r2SCAN meta-GGA predicts that a neutral silver antisite on the yttrium site (Ag$_{Y}$) in Y-Ag compound YAg$_5$ in F$\bar{4}$3m (supercell size: 24 atoms) has an average outward displacement of the defect's nearest neighbors of -0.020 Å and a maximum change in position of a host atom of 0.033 Å.

DFT (PBEsol) predicts that a neutral vacant arsenic site (Va$_{As}$) in B$_2$PAs in Cm (+1.2% biaxial strain in the (10$\bar{1}$0) plane (cubic {211}), 36-atom supercell) has an average outward displacement of the defect's nearest neighbors of 0.085 Å and a maximum change in position of a host atom of 0.194 Å.

r2SCAN meta-GGA gives a neutral vacant arsenic site (Va$_{As}$) (site 4 of 4) in Ga$_4$InAs$_4$Sb in Cm (supercell size: 30 atoms) an average outward displacement of the defect's nearest neighbors of -0.148 Å and a maximum change in position of a host atom of 0.756 Å.

HSE06 hybrid DFT gives a neutral In-on-Al antisite in InGa3Al2N6 in P31m (36-atom cell) an average outward displacement of the defect's nearest neighbors of 0.195 Å and a maximum change in position of a host atom of 0.205 Å.

DFT (PBEsol) predicts that a neutral vacant arsenic site (Va$_{As}$) (9-fold site) in hafnium cobalt arsenide (HfCo$_6$As$_4$) in P$\bar{6}$m2 (supercell size: 33 atoms) has an average outward displacement of the defect's nearest neighbors of -0.136 Å and a maximum change in position of a host atom of 0.275 Å.

r2SCAN meta-GGA predicts that a neutral vacant cadmium site (Va$_{Cd}$) in Zn$_3$CdS$_2$Te$_2$ in P3m1 (supercell size: 32 atoms) has an average outward displacement of the defect's nearest neighbors of -0.102 Å and a maximum change in position of a host atom of 0.178 Å.

r2SCAN meta-GGA predicts that a neutral vacant indium site (Va$_{In}$) in L21 InAu$_2$Zr (supercell size: 32 atoms) has an average outward displacement of the defect's nearest neighbors of -0.327 Å and a maximum change in position of a host atom of 0.327 Å.

r2SCAN meta-GGA predicts that a neutral potassium antisite on the cesium site (K$_{Cs}$) in Cs-K-Cd-Sn compound CsKCdSn in Amm2 (supercell size: 32 atoms) has an average outward displacement of the defect's nearest neighbors of -0.046 Å and a maximum change in position of a host atom of 0.254 Å.